DFT results

Calculations on a (21-30)-oriented hexagonal Nb3AsS3 surface (space group P63/m) with r²SCAN+rVV10 yield a surface energy of 1.2 J/m2. With r²SCAN+rVV10, we obtain for monoclinic ZrTi4MoO13 (space group C2/m) a bulk modulus of 122 GPa. Calculations on triclinic La4Ti3O12 (space group P-1) with r²SCAN yield a bulk modulus of 128 GPa. Calculations on tetragonal Mg3Cr2F12 (space group P-421m) with r²SCAN yield a formation energy of -3.5 eV/atom.